| Compound | Symmetry | Case | Theory | Remark | Result |
|---|---|---|---|---|---|
| shorted metal-ferroelectric-metal structure of Pca2_1 HfO2(111) with Ru(0001) as top and bottom electrodes | - | 6 cation planes thick, hcp Ru strained to fit the film, abrupt single-domain model, polarization counted from cubic fluorite, with 1/2 O added and 1/2 H added for each outermost cation at its top interface | r2SCAN+rVV10 | not checked against measurements | shift in the average of the top and bottom electron barriers on switching the polarization from down to up -0.18 eV; up-polarity energy with respect to down polarity -0.27 J/m²; top-electrode voltage at which both polarization states are equally stable (to first order) 0.42 V |
| Ti(CH3)Cl3(ads) → TiCl3(ads) + CH3(ads) on Si-terminated TiSi2(111) (C54 phase) precovered with 17.6×10¹⁴ Ti atoms/cm² | - | surface cell area 1.36 nm² | rev-vdW-DF2 | this method missed its lab check on clean surfaces' barriers; the program warned about an electronic state; it may split as it lands | activation energy (Ea) relative to the adsorbed reactant state 0.73 eV |
| quartz (SiO2) | P3221 | interstitial fluorine neighboring a substitutional magnesium impurity at the silicon site (F_i–Mg_Si), most stable geometry for each charge state | DD-r2SCAN | the supercell may bias an open shell's anisotropy; not checked against measurements | lowest diagonal component of the elastic dipole tensor in its principal axes, for charge state -2 and a Fermi level at the valence band edge (positive if it swells the crystal) 1.2 eV; median eigenvalue of Pij for q = -2 and EF = Ev (positive = lattice expansion) 5.5 eV; largest elastic dipole eigenvalue at charge -2, Fermi energy at the valence-band maximum (positive if the lattice expands) 8.7 eV |
| 2H-MoSe2 | - | interstitial cobalt (Co_i) | DD-RSH-CAM | a lower state may be missing; this method missed its lab check | q_max (stable charge states) 2 e; lower end of the stable charge-state range -1 e |